Computed values

- KNa2Cl3 in P-3m1, no. 164: HSE06 formation energy -1.95 eV/atom
- ZnCdO4 in P2_1/c, no. 14: r2SCAN formation energy -0.79 eV/atom
- Zn2In2GaGe in P-1, no. 2, P-1 atomic arrangement with 33% mixed pairs: r2SCAN formation energy 0.11 eV/atom
- V5Se2 in I4/mmm, no. 139: vdW-DF3-opt1 formation energy -0.39 eV/atom
- Pb4S3Te in C2/m, no. 12: PBEsol formation energy -0.48 eV/atom
- Ni2AgAl3 in P3m1, no. 156: HSE06 formation energy -0.20 eV/atom
- Ir2AgPt3Ni2Al8 in Amm2, no. 38: PBEsol formation energy -0.74 eV/atom
- Sc2TiNbGe2 in P-4m2, no. 115: PBEsol formation energy -0.74 eV/atom
- GeZnO2 in P4mm, no. 99: r2SCAN+rVV10 formation energy -1.16 eV/atom
- NaBe2Zn2P3 in R3m, R3m order with 50% unlike pairs: PBEsol formation energy -0.25 eV/atom
- Bi2CuAgO4 in P-6m2: r2SCAN formation energy -0.86 eV/atom
- CaIn2Pb in P4/mmm, no. 123: r2SCAN formation energy -0.41 eV/atom
- Mg3Pt4Al in I4/mmm, no. 139: r2SCAN+SOC (remark: doubtful: it includes the strain energy of another functional's geometry) formation energy -0.94 eV/atom
- LaZn2GaAl in Imm2: MACE-MPA-0 (machine-learned potential) formation energy -0.49 eV/atom
- B3 titanium nitride: LDA (remark: doubtful: it includes the strain energy of another functional's geometry) formation energy -1.71 eV/atom; vs measured: TiN (rock-salt (B1), Fm-3m): formation enthalpy -338 kJ/mol (293 K)
- InGaP2 in Cmmm, no. 65: HSE06 (remark: doubtful: it includes the strain energy of another functional's geometry) formation energy 0.34 eV/atom